Calculations on a C dangling bond (backed by three C) with added H near the interface of SiO2 on diamond(111) (0.9 Å into the diamond from interface 2) with r2SCAN (remark: one site in one model; a lower structure may be missing; not checked against measurements) yield a binding energy (positive if bound) relative to interstitial H 3.0 Å into the diamond (Fermi level at the VBM of diamond) of 6.00 eV, a binding energy (positive if bound) relative to interstitial H 3.0 Å into the diamond (Fermi level at mid-gap of diamond) of 6.95 eV and a binding energy (positive if bound) relative to interstitial H 3.0 Å into the diamond (Fermi level at the CBM of diamond) of 4.27 eV. With ωB97M-V/C-PCM//B3LYP-D4, we obtain for the Ge-O hydrolysis step in acidic wet etching of GeO$_{2}$ (modeled by the Ge(OGeH$_{3}$)$_{2}$(OH)-OGeH$_{3}$ cluster) with aqueous H$_{3}$O⁺ (3 added explicit waters, c(etchant) = 1 mol/L, associative path instead of the lowest path located) (remark: this method missed its lab check; probably too high, as the hydronium must stay beside the bond) a ΔG‡(25 °C, largest rise from reactants or any earlier minimum) of 53.2 kJ mol⁻¹. Calculations on an O atom (bonded to 1 Ga and 2 Zn; 3.92 Å from the defect) at interstitial H (charge -1; as a hydroxyl; nearest metals Zn at 2.6 Å, Zn at 2.6 Å, In at 2.6 Å, In at 2.6 Å and Ga at 2.7 Å) in amorphous oxide with a metal composition of In:Ga:Zn = 5:1:3 with r2SCAN (remark: such values missed their lab check; a learned potential made the glass; metals trap two of the electrons, and in HSE06 such forms are almost never as stable as charge +1; includes a lasting rearrangement of the glass) yield a ¹⁷O QCC (C_Q) of 1.94 MHz and a quadrupolar asymmetry parameter η$_{Q}$ of 0.56. With r2SCAN, we obtain for an O atom (bonded to 1 Ga and 2 Zn; 2.93 Å from the defect) at an O vacancy (charge 0; the missing O was bonded to 2 Ga and 1 Zn; nearest metals Zn at 1.5 Å, Ga at 1.8 Å, Ga at 2.1 Å, Zn at 3.1 Å and Zn at 3.3 Å) in amorphous oxide with a metal composition of In:Ga:Zn = 1:1:2 (remark: such values missed their lab check; a learned potential made the glass; includes a lasting rearrangement of the glass) a ¹⁷O QCC (C_Q) of 4.01 MHz and a quadrupolar asymmetry parameter η$_{Q}$ of 0.67. Calculations on randomly distributed substitutional Ag on Ir sites in Ir in Fm$\bar{3}$m, cubic (concentration of 2.9 per 100 host sites, no thermal vibrations, isotropic average) with LDA + Kubo-Greenwood on PBEsol geometries yield a residual (zero-temperature) resistivity of 9.1 uOhm cm and a residual electrical resistivity normalized by defect concentration of 3.2 μΩ cm per % of sites. With PW6B95-D3(BJ)//ωB97X-D3(BJ), we obtain for the gas-phase oxidative addition RuH2(PF3)3 + CH3CH2I → RuH2(C2H5)I(PF3)3 (remark: the same calculation in ωB97M-V missed its lab check on activation energies; backside and radical paths weren't searched) a ΔH‡(298 K) relative to separated reactants on the singlet surface of 61.1 kJ mol⁻¹. Calculations on a vacancy–Hf defect pair (V$_\text{Al}$–Hf$_\text{Al}$) in corundum (Al$_{2}$O$_{3}$) (charge -3, spin 1/2, about C1 symmetry, nucleus: Al with 6 O at 1.81 to 2.00 Å, 3.42 Å from the atom with the most spin) with DD-PBE0 on HSE06 geometries yield a N↑ − N↓ in the atom's Voronoi cell of 0.004 electrons. With RPBE//r2SCAN+rVV10, we obtain for the reaction O-AlMe2* + H2 → O-AlHMe* + CH4 (co-reactant's ligand exchange; following O-H* + AlMe3 → O-AlMe2* + CH4; the grafted Al is bonded to one O and one OH of the surface) on α-cristobalite SiO$_{2}$(101) surface with 4.9 single silanol groups/nm² (simulation cell of area 1.63 nm²) (remark: not checked against measurements) a binding energy of the reactant to the surface (negative if bound) of 0.03 eV, an E$_{rxn}$ (non-interacting reactants to non-interacting products) of -0.43 eV, an E(separated products) − E(separated reactants) at the best site found of -0.57 eV and an energy change on going from infinitely separated reactants to surface-bound products, before any desorb of 0.19 eV. Calculations on diffusion of the interstitial N along the (103)[010] symmetric tilt grain boundary in C11b WSi2 with PBEsol (remark: not checked against measurements) yield an E$_{m}$ along [010] of 0.90 eV, an E$_{m}$ along [$\bar{3}$01] of 1.99 eV, a lowest-direction migration energy relative to bulk of 0.05 eV and a migration barrier in the easiest direction minus the bulk's, plus the segregation energy of -1.32 eV. Calculations on an O atom (bonded to 3 Al at 1.75 to 1.97 Å; 5.6 Å into the amorphous Al2O3 from the interface) in a stack of amorphous Al$_{2}$O$_{3}$/amorphous InGa$_{3}$Zn$_{2}$O$_{8}$ heterostructure with r2SCAN ΔSCF on HSE06 geometries (remark: atoms' shifts narrowly missed their lab check; one small model of the interface) yield an O 1s binding energy shift relative to the average inside the amorphous Al$_{2}$O$_{3}$ of 0.01 eV. With RPBE//r2SCAN+rVV10, we obtain for the etch step CH3Cl(g) → CH3 (on 3 Co) + Cl (on 3 Co) (CH3Cl breaking its C-Cl bond) on Co (0001) surface, no adsorbates (cell area 0.84 nm²) (remark: not checked against measurements) an adsorption energy E$_{ads}$ prior to reaction, with negative values for exothermic adsorption of 0.15 eV and a reaction energy from the separated reactants to the product of -1.11 eV. Calculations on an O atom (neighbours Ga at 1.84 Å (which has 4 O), Ga at 1.89 Å (4 O), Ga at 1.95 Å (5 O); 2.39 Å from the defect) at an O vacancy holding one H (charge +1; as H on metal; the missing O was bonded to 4 Ga; nearest metals Ga at 1.9 Å, Ga at 2.2 Å, Ga at 2.3 Å, Ga at 2.5 Å and Ga at 3.3 Å) in amorphous ternary oxide containing indium and gallium in a mole ratio of 1 to 5 with HSE06 ΔSCF on r2SCAN geometries (remark: not checked against measurements; a learned potential made the glass; without the cell's charged background, about 0.2 eV higher per unit of positive charge) yield a core-electron binding energy shift ΔCEBE of O 1s from the O mean in the defect-free film of 0.56 eV. With PBEsol, we obtain for interstitial Fe in C in Fd-3m (charge +2) (remark: from a small supercell, whose images affect the defect strongly) an on-site IFC of Fe (softest axis) of 51.7 eV/Å², an intermediate principal value of the onsite force-constant tensor Φ$_{ii}$ of the iron atom of 53.3 eV/Å² and a largest eigenvalue of the on-site force-constant matrix of Fe of 53.3 eV/Å². With r2SCAN molecular dynamics, we obtain for one impact of a neutral 25 eV Ar atom on (2×1)-reconstructed silicon (100) surface with one bromine atom bonded to each dimer atom (θ$_{in}$ = 0°, aimed 0.1 Å from the midpoint of the largest gap between the top atoms, along a line 1.90 Å from Si 1.2 Å deeper than the top and 0.15 Å from Si 2.5 Å deeper than the top, surface at 0 K) (remark: not checked against measurements; the slab is thin for this impact; not converged with the k-mesh; one trajectory, not a mean) a relaxed Ar depth below the highest host atom (negative above), for the Ar that stays of 3.3 Å, a distance from the Ar that stays to the nearest Si atom (after relaxing) of 2.84 Å, a post-relaxation number of broken bonds between the remaining slab atoms of 6 and a bond formation count in the slab between the remaining atoms, after relaxing of 8. With r2SCAN+rVV10 on r2SCAN geometries, we obtain for a single Au atom inserted into an amorphous SiCN:H network with 39 at.% H (charge state q = 0, lowest-energy site per supercell, averaged over supercells) (remark: not checked against measurements; the glass is a bond-switching model; charge or spin leaves the guest in some cells) a solution energy referenced to bulk Au of 1.80 eV and a solution energy relative to a free Au atom of -2.02 eV. Calculations on Be on Si's site next to P on C's site in 4H-SiC in P63mc (4H polytype, charge 0, spin 1/2, on the hexagonal site of Si and the quasi-cubic site of C, about C1 symmetry, nucleus: C with 1 Be at 1.81 Å and 3 Si at 1.85 to 1.86 Å, 2.95 Å from the atom with the most spin) with DD-PBE0 on HSE06 geometries yield a ¹³C isotropic hyperfine parameter a$_{iso}$ of 11.3 MHz, a ¹³C anisotropic hyperfine parameter b (A∥ = a + 2b) of 7.40 MHz and a N↑ − N↓ in the atom's Voronoi cell of 0.070 electrons.